DFT results

Within SCAN, Br substituting for O (4-fold site) in tetragonal SrTiO3 [I4/mcm] (16.7% Br) is found to have a net spin magnetisation per cell of 1 μB and a highest spin moment of any atom of 0.455 μB.
Within GGA-PBEsol, a neutral Co monovacancy (6-fold site) in Co3O4 [#227] (28 atoms per supercell) (remark: not the ground state; doubtful: the moment doesn't fit the electron count, so bands are partly filled on this k-mesh) is found to have a net spin magnetisation per cell of 12.54 μB and a highest spin moment of any atom of 2.323 μB.
A neutral W monovacancy (next to 3 S and 3 Se) in ordered WS0.5Se1.5 [#156] (24 atoms per supercell) was studied in PBE+D3(BJ) (remark: doubtful), where its net spin magnetisation per cell equals 0.378 μB and its highest spin moment of any atom equals 0.059 μB.
A neutral native As interstitial in c-BAs (32 atoms per supercell) was studied in optB86b-vdW (remark: doubtful: the moment doesn't fit the electron count, so bands are partly filled on this k-mesh), where its net spin magnetisation per cell equals 0.709 μB and its highest spin moment of any atom equals 0.098 μB.
Within PBE+D3(BJ), P on the Te site in ordered WSe1.5Te0.5 [#156] (substituted fraction x = 1/4) (remark: doubtful: the moment doesn't fit the electron count, so bands are partly filled on this k-mesh) is found to have a net spin magnetisation per cell of 0.685 μB and a highest spin moment of any atom of 0.101 μB.
A neutral Sc vacancy (site 1 of 4) in Sc7AlN8 [C2/m] (32-atom cell) was studied in GGA-PBEsol (remark: doubtful), where its net spin magnetisation per cell equals 0.286 μB and its highest spin moment of any atom equals 0.057 μB.
Fe substituting for Ga (next to 1 Ga, 2 Se and 1 Te) in Ga3Te2Se [C2/m] (1 in 18) was studied in PBE+D3(BJ) (remark: doubtful: the moment doesn't fit the electron count, so bands are partly filled on this k-mesh), where its net spin magnetisation per cell equals 3.25 μB and its highest spin moment of any atom equals 2.797 μB.
Within r²SCAN, a neutral Cs vacancy in Cs2SiF6 [Fm-3m] (36-atom cell) is found to have a net spin magnetisation per cell of 1 μB and a highest spin moment of any atom of 0.046 μB.